rev-vdW-DF2 gives solid Zn2(C10H12NO)2(Et)2 (C10H12NO has SMILES CC(C)N=c1cccccc1[O-]) (molecular crystal, space group P-1, 1 formula unit per primitive cell) a shortest intermolecular zinc–carbon contact distance of 3.76 angstrom.